Calculated properties

rhombohedral TlAu₃S₂ (R-3m) was studied in r2SCAN+rVV10, where its formation energy per atom equals -0.15 eV per atom.
rhombohedral La₂MnPdO₆ (R-3) was studied in r2SCAN+U, where its formation energy per atom equals -2.61 eV per atom.
Within HSE06, trigonal LuGaWO₆ (P312) is found to have a formation energy per atom of -2.51 eV per atom.
Within r2SCAN, cubic Pd₃Pb₂S₂ (I2₁3) is found to have a formation energy per atom of -0.48 eV per atom.
Within r2SCAN+rVV10, Cs3Zr2Br9 (R3m) is found to have a formation energy per atom of -1.86 eV per atom.
Within HSEsol, tetragonal ordered BeTe₀.₂₅Se₀.₇₅ (I-42m) is found to have a formation energy per atom of -0.82 eV per atom.
Within r2SCAN+rVV10, SbAs (R3m) is found to have a formation energy per atom of -0.01 eV per atom.
Within r2SCAN+U, triclinic BaYFe₄O₈ (P1) is found to have a formation energy per atom of -2.28 eV per atom.
orthorhombic AgMnO₄ (Cmcm) was studied in r2SCAN, where its formation energy per atom equals -1.00 eV per atom.
monoclinic TlThF₅ (C2/m) was studied in r2SCAN, where its formation energy per atom equals -3.73 eV per atom.
Within r2SCAN, orthorhombic Hf₇Ti₂P (Cmcm) (non-spin-polarized) is found to have a formation energy per atom of -0.28 eV per atom.
rhombohedral KBrF₂ (R-3m) was studied in PBE, where its formation energy per atom equals -1.78 eV per atom.
rhombohedral MnPtF₆ (R-3) was studied in r2SCAN+rVV10, where its formation energy per atom equals -2.12 eV per atom.
monoclinic KTeO₂F (Cm) was studied in r2SCAN, where its formation energy per atom equals -1.71 eV per atom.
hexagonal Ta₃VCo₃ (P6/mmm) was studied in r2SCAN, where its formation energy per atom equals -0.13 eV per atom.
Within r2SCAN+rVV10, orthorhombic NiMnSe₂ (Pmc2₁) is found to have a formation energy per atom of -0.53 eV per atom.
tetragonal CuReO₄ (I-4) was studied in PBE, where its formation energy per atom equals -1.36 eV per atom.
Within r2SCAN, tetragonal Hf₂CuSb₃ (P-4m2) is found to have a formation energy per atom of -0.40 eV per atom.
Within r2SCAN, tetragonal LiMnN (P4₂/mmc) is found to have a formation energy per atom of -0.49 eV per atom.
rhombohedral NaVF₃ (R3c) was studied in r2SCAN+U, where its formation energy per atom equals -3.00 eV per atom.
Within r2SCAN, monoclinic Fe₂TiO₅ (C2/c) is found to have a formation energy per atom of -2.26 eV per atom. In the lab, Fe2TiO5 (pseudobrookite, Cmcm) shows a formation enthalpy of -1753.5 kJ/mol (298 K).
Within r2SCAN, monoclinic KLiSi₂O₅ (P2₁) is found to have a formation energy per atom of -2.80 eV per atom.
Within PBE, rhombohedral LaSc(BO₃)₂ (R-3) is found to have a formation energy per atom of -3.05 eV per atom.
monoclinic CuV₂O₆ (P2₁/c) was studied in r2SCAN+U, where its formation energy per atom equals -1.89 eV per atom.